GGA-PBE predicts that Cu Σ5(100) twist with Ti and Zr has a W_sep of 2.66 J/m^2, a GB segregation energy of -0.886 eV per solute and a segregation energy for the most loosely bound solute of -0.796 eV.
PBE gives the B-containing Σ = 5 (310) CSL boundary in Cu a W_sep of 2.96 J/m^2, a GB segregation energy of -1.25 eV per solute, a segregation energy for the most loosely bound solute of -1.25 eV and a grain boundary expansion of 0.480 angstrom.
GGA-PBEsol predicts that Ti on 3-plane BeTe on Ge(110) has a W_sep of 0.946 J/m^2.
GGA-PBE gives Cu Σ5(210) with B and Mo a W_sep of 2.93 J/m^2, a GB segregation energy of -1.62 eV per solute, a segregation energy for the most loosely bound solute of -1.93 eV and a grain boundary expansion of 0.919 angstrom.
LDA predicts that the Sc3Si5–Si junction (B fraction 1/3 in atomic layer 1, doping density N = 3 × 10²⁰ cm⁻³) has a W_sep of 2.55 J/m^2, an energy depth of EF within the slab's own electronic bands of 0.00 eV, a log₁₀ ρc,n of -9.25 Ω cm² and a common logarithm of the p-contact specific contact resistance of -8.86 Ω cm².
GGA-PBE gives Ti Σ7(21-30) with Ni a W_sep of 3.32 J/m^2, a GB segregation energy of -0.789 eV per solute, a segregation energy for the most loosely bound solute of -0.789 eV and a grain boundary expansion of 0.295 angstrom.
PBEsol rigid separation gives TiC on 1.8 nm HfO2 and 0.7 nm SiO2, oxygen plane with 3 vacant, contact plane with 4 vacant, second plane with 3 N and 1 O a W_sep of 10.9 J/m^2.
GGA-PBEsol gives NbN on 1.4 nm HfO2 and 0.87 nm SiO2, oxygen plane with 3 N, contact plane with 4 Hf, second plane with 1 B a W_sep of 8.20 J/m^2.